When the etch step (*Ge)GeF3 + HF(g) → *GeH + GeF4(g) (HF breaking the last Ge-Ge back bond) on Ge(111), with one H on each top Ge atom (1.25 nm² cell) is calculated with r²SCAN+rVV10, the Ge-F distance at the transition state (a bond that the reaction forms) is 1.93 Å, the Ge-H distance at the transition state (a bond that the reaction forms) is 1.78 Å, the F-H distance at the transition state (a bond that the reaction breaks) is 1.36 Å, the Ge-Ge distance at the transition state (a bond that the reaction breaks) is 2.73 Å and the lower bound on the transition state's imaginary frequency is 903 cm-1.